DFT-PBE run on Al3N2P (space group P3m1), neutral P-on-Al antisite (next to 3 N), 24-atom cell finished: mean outward shift of the defect site's first shell of neighbours = 0.127 Å, largest shift of a host atom = 0.462 Å
PBE+D3(BJ) run on ordered W₀.₅Mo₀.₅SSe (space group Cm, no. 8), neutral W on the Mo site (next to 5 S and 1 Se), 24-atom cell finished: mean outward shift of the defect site's first shell of neighbours = 0.001 Å, largest shift of a host atom = 0.006 Å